DFT results

When a neutral vacancy on the As sublattice (V_As) (site 3 of 5) in rhombohedral Ga8P3As5 (R3m) (calculated in a cell of 48 atoms) is calculated with HSE06 hybrid DFT (remark: doubtful), the total magnetic moment per cell is 0.500 μ_B and the maximum atom-resolved spin moment is 0.053 μ_B.

When an As-for-S substitution (As_S) (site 1 of 4) in monoclinic CdHgSSe (Cm) (substitution level 1/8) is calculated with vdW-DF-cx (remark: doubtful), the total magnetic moment per cell is 0.401 μ_B and the maximum atom-resolved spin moment is 0.148 μ_B.

When a Sb-for-Pb substitution (Sb_Pb) in monoclinic MgPbSn2Te4 (P2/m) (substitution level 1/4) is calculated with GGA-PBEsol (remark: doubtful), the total magnetic moment per cell is 0.112 μ_B and the maximum atom-resolved spin moment is 0.032 μ_B.

When a Mg-for-Si substitution (Mg_Si) in zircon-type HfSiO4 (substitution level 1/6) is calculated with GGA-PBEsol, the total magnetic moment per cell is 1.999 μ_B and the maximum atom-resolved spin moment is 0.251 μ_B.

We ran r2SCAN meta-GGA on a Bi-for-Se substitution (Bi_Se) in cubic Hg3Se2Cl2 (I213) (substitution level 1/8) and found that its total magnetic moment per cell is 0.997 μ_B and its maximum atom-resolved spin moment is 0.192 μ_B.

We ran r2SCAN meta-GGA on an O-for-F substitution (O_F) in trigonal AuAgF6 (P312) (substitution level 1/18) and found that its total magnetic moment per cell is 1 μ_B and its maximum atom-resolved spin moment is 0.539 μ_B.

We ran TASK on a Bi-for-Zn substitution (Bi_Zn) in hexagonal ZnTe (P63mc) (substitution level 1/18) and found that its total magnetic moment per cell is 1 μ_B and its maximum atom-resolved spin moment is 0.360 μ_B.

When a Si-for-Al substitution (Si_Al) (site 1 of 2) in montebrasite (LiHAlPO5) (substitution level 1/4) is calculated with TASK, the total magnetic moment per cell is 0.998 μ_B and the maximum atom-resolved spin moment is 0.485 μ_B.

We ran rev-vdW-DF2 on a neutral C vacancy (2-fold site) in H8CdC4N6S4 (P-1) (46-atom cell) and found that its total magnetic moment per cell is 2 μ_B and its maximum atom-resolved spin moment is 0.636 μ_B.

When a Ge-for-Al substitution (Ge_Al) (site 1 of 5) in trigonal InAl5AsSb5 (P3m1) (substitution level 1/20) is calculated with AM05 (remark: doubtful: the moment doesn't fit the electron count, so bands are partly filled on this k-mesh), the total magnetic moment per cell is 0.517 μ_B and the maximum atom-resolved spin moment is 0.096 μ_B.

We ran HSE12 on a neutral vacancy on the Eu sublattice (V_Eu) in PbFCl-type EuOCl (calculated in a cell of 24 atoms) and found that its total magnetic moment per cell is 39 μ_B and its maximum atom-resolved spin moment is 5.957 μ_B.

When a neutral vacancy on the Zn sublattice (V_Zn) (site 4 of 4) in monoclinic Mg4Zn4S7Se (Pm) (calculated in a cell of 32 atoms) is calculated with DFT-LDA (remark: doubtful: the moment doesn't fit the electron count, so bands are partly filled on this k-mesh), the total magnetic moment per cell is 0.992 μ_B and the maximum atom-resolved spin moment is 0.242 μ_B.

We ran PBEsol+D3(BJ) on a Ga-for-Cd substitution (Ga_Cd) (site 2 of 2) in trigonal CdHgZnTe3 (P3m1) (substitution level 1/8) (remark: doubtful: the moment doesn't fit the electron count, so bands are partly filled on this k-mesh) and found that its total magnetic moment per cell is 0.541 μ_B and its maximum atom-resolved spin moment is 0.084 μ_B.

When a Li-for-Mo substitution (Li_Mo) in 2H-MoTe2 (substitution level 1/8) is calculated with optB86b-vdW+SOC (remark: doubtful: the moment doesn't fit the electron count, so bands are partly filled on this k-mesh), the total magnetic moment per cell is 1.929 μ_B, the maximum atom-resolved spin moment is 0.466 μ_B and the maximum magnitude of the site-projected orbital moment is 0.035 μ_B.

We ran optB86b-vdW+U on a vanadium-for-Ge substitution in orthorhombic CuGeO3 (Pmma) (substitution level 1/8) (remark: not the ground state) and found that its total magnetic moment per cell is 9 μ_B and its maximum atom-resolved spin moment is 1.009 μ_B.

When Co substituting for Cu (9-fold site) in SrNi4Cu8 (I4/mmm) (3.12% Co) is calculated with GGA-PBEsol (remark: doubtful), the total magnetic moment per cell is 1.952 μ_B.

When a N-for-S substitution (N_S) (site 1 of 2) in trigonal Zn3S2Se (P3m1) (N doping level: 25%) is calculated with WC (remark: doubtful: the moment doesn't fit the electron count, so bands are partly filled on this k-mesh), the total magnetic moment per cell is 0.654 μ_B and the maximum atom-resolved spin moment is 0.220 μ_B.

When a Bi-for-Te substitution (Bi_Te) (next to 4 Cd) in trigonal Mg3Cd3Se4Te2 (P3m1) (substitution level 1/8) is calculated with optB86b-vdW (remark: doubtful: the moment doesn't fit the electron count, so bands are partly filled on this k-mesh), the total magnetic moment per cell is 0.556 μ_B and the maximum atom-resolved spin moment is 0.204 μ_B.

We ran r2SCAN+D3(BJ) on a neutral Br vacancy (2-fold site) in RbTaSBr4 (C2) (28-atom cell) and found that its total magnetic moment per cell is 1 μ_B and its maximum atom-resolved spin moment is 0.398 μ_B.

We ran DFT-LDA on a Pb-for-Li substitution (Pb_Li) in monoclinic Li4Ca2MgSi2N6 (C2/m) (substitution level 1/12) and found that its total magnetic moment per cell is 1 μ_B and its maximum atom-resolved spin moment is 0.336 μ_B.

We ran DSH on a neutral P self-interstitial (P_i) in rhombohedral Al6BP7 (R3m) (calculated in a cell of 42 atoms) (remark: doubtful) and found that its total magnetic moment per cell is 0.500 μ_B and its maximum atom-resolved spin moment is 0.111 μ_B.

We ran sX-LDA on a Bi-for-S substitution (Bi_S) (site 3 of 3) in rhombohedral CdS (R3m) (substitution level 1/12) (remark: doubtful) and found that its total magnetic moment per cell is 1 μ_B.

We ran rSCAN on a Rh-for-Si substitution (Rh_Si) in tetragonal ZrSiO4 (I41/amd) (Rh doping level: 25%) and found that its total magnetic moment per cell is 1 μ_B and its maximum atom-resolved spin moment is 0.617 μ_B.

When a Si-for-Ge substitution (Si_Ge) (5-fold site) in triclinic Na2Cu3Ge4O12 (P-1) (substitution level 1/8) is calculated with r2SCAN+D3(BJ) (remark: not the ground state), the total magnetic moment per cell is 6 μ_B and the maximum atom-resolved spin moment is 0.714 μ_B.

We ran GGA-PBEsol on a Si-for-As substitution (Si_As) (site 2 of 2) in a sheet of As2O3 (substitution level 1/8) and found that its total magnetic moment per cell is 1 μ_B and its maximum atom-resolved spin moment is 0.136 μ_B.

When a W-for-vanadium substitution (W_V) in orthorhombic VSe (Cmcm) (substitution level 1/16) is calculated with r2SCAN meta-GGA, the total magnetic moment per cell is 1 μ_B and the maximum atom-resolved spin moment is 2.497 μ_B.

We ran GGA-PBEsol on Ru substituting for Ta (3-fold site) in Ba5Ta4O15 (P-3m1) (1 in 4) and found that its total magnetic moment per cell is 3 μ_B and its maximum atom-resolved spin moment is 1.408 μ_B.

We ran r2SCAN meta-GGA on neutral Hg on the Te site (Hg_Te) (site 4 of 6) in trigonal Cd3HgZn2Te6 (P3m1) (calculated in a cell of 36 atoms) (remark: doubtful) and found that its total magnetic moment per cell is 0.235 μ_B and its maximum atom-resolved spin moment is 0.025 μ_B.

When a Fe-for-Ga substitution (Fe_Ga) (site 3 of 5) in orthorhombic Ga7BAs4Sb4 (Amm2) (substitution level 1/14) is calculated with GGA-PBEsol (remark: doubtful: the moment doesn't fit the electron count, so bands are partly filled on this k-mesh), the total magnetic moment per cell is 3.592 μ_B and the maximum atom-resolved spin moment is 2.731 μ_B.

When a Bi-for-Si substitution (Bi_Si) in wurtz-stannite Cu2MnSiSe4 (substitution level 1/4) is calculated with r2SCAN+rVV10, the total magnetic moment per cell is 19 μ_B and the maximum atom-resolved spin moment is 4.370 μ_B.

When a Cr-for-Ge substitution (Cr_Ge) in tetragonal Cu2ZnGeTe4 (I-4) (substitution level 1/4) is calculated with r2SCAN+rVV10 (remark: doubtful: the moment doesn't fit the electron count, so bands are partly filled on this k-mesh), the total magnetic moment per cell is 2.229 μ_B and the maximum atom-resolved spin moment is 3.336 μ_B.

When an As-for-S substitution (As_S) in tetragonal In2S2Te (I41md) (substitution level 1/12) is calculated with GGA-PBEsol (remark: doubtful), the total magnetic moment per cell is 0.327 μ_B and the maximum atom-resolved spin moment is 0.062 μ_B.